{"compound": "C diffusion along the coincidence interface of Cu(001) with TiN(001)", "system": "13:9 coincidence cell, rotation angle 33.7°, TiN strained by 1.5% and 1.5%", "method": "RPBE", "remark": "the same calculation in r2SCAN missed its lab check; an idealized interface", "activation energy for diffusion along [110] (including any defect formation energy) [eV]": 1.10, "activation energy for diffusion along [1̄10] (including any defect formation energy) [eV]": 1.10, "change in diffusion activation energy from bulk to boundary (direction of lowest activation energy) [eV]": 0.04, "Qgb,min − Q_bulk + E_seg [eV]": -1.05}
{"compound": "intergranular diffusion of C in fcc Cu along the (321)[1̄11] symmetric tilt CSL boundary (Σ7)", "method": "DFT (r2SCAN)", "remark": "this method missed its lab check", "activation energy for diffusion along [1̄11] (including any defect formation energy) [eV]": 0.80, "activation energy for diffusion along [14̄5] (including any defect formation energy) [eV]": 0.80, "change in diffusion activation energy from bulk to boundary (direction of lowest activation energy) [eV]": -0.36, "Qgb,min − Q_bulk + E_seg [eV]": -1.07}
{"compound": "Zn diffusion along the coincidence interface between Cu (111) and the Ta-terminated (0001) face of WC-type TaN", "system": "4:3 coincidence cell, rotation angle 30°, TaN strained by -0.6% and -0.6%", "method": "RPBE", "remark": "the same calculation in r2SCAN missed its lab check; an idealized interface; may depend on the cell's width", "activation energy for diffusion along [1̄01] (including any defect formation energy) [eV]": 0.96, "activation energy for diffusion along [12̄1] (including any defect formation energy) [eV]": 0.96, "change in diffusion activation energy from bulk to boundary (direction of lowest activation energy) [eV]": -0.68, "Qgb,min − Q_bulk + E_seg [eV]": -0.73}
{"compound": "Mo diffusion along the Σ5 (001) twist grain boundary in fcc Rh", "method": "RPBE", "remark": "the same calculation in r2SCAN missed its lab check", "activation energy for diffusion along [310] (including any defect formation energy) [eV]": 2.02, "activation energy for diffusion along [1̄30] (including any defect formation energy) [eV]": 2.06, "change in diffusion activation energy from bulk to boundary (direction of lowest activation energy) [eV]": -1.67, "Qgb,min − Q_bulk + E_seg [eV]": -1.81}
{"compound": "transgranular (lattice) diffusion of Mo in fcc Ir", "method": "RPBE", "remark": "the same calculation in r2SCAN missed its lab check", "overall diffusion activation energy (migration plus any defect formation) [eV]": 4.37}
{"compound": "Al diffusion along the Σ5 (001) twist grain boundary in bcc Mo", "method": "DFT (r2SCAN)", "remark": "this method missed its lab check", "activation energy for diffusion along [310] (including any defect formation energy) [eV]": 2.55, "activation energy for diffusion along [1̄30] (including any defect formation energy) [eV]": 2.55, "change in diffusion activation energy from bulk to boundary (direction of lowest activation energy) [eV]": -1.90, "Qgb,min − Q_bulk + E_seg [eV]": -2.18}